Calculated properties

Calculations on the reaction Te-O + NH3 → Te-NH2 + H-O of one molecule with one Te-O bond in TeO₂ in non-crystalline form (at the transition state of one 2.12-Å bond, selected as giving a low product energy, whose attacked Te carries 4 O and whose leaving O carries 2 Te set at 141° to the bond) with r2SCAN+rVV10 (remark: a learned potential made the glass; the highest of 2 saddles) yield a Bader charge on Te at the site of attack of 2.37 e, a q_Bader(leaving O) of -1.12 e, an AIM charge on the nitrogen atom from the reactant molecule of -1.26 e and a net Bader charge on the transferring H of 0.43 e.

Calculations on the etch step (*Ge)SiCl3 → *GeCl + SiCl2(g) (SiCl2 leaving) on Ge(111), with one H on each top Ge atom (1.25 nm² cell) with r2SCAN+rVV10 (remark: this method missed its lab check on desorption) yield a net energy change of the reaction ending in isolated products of 2.32 eV.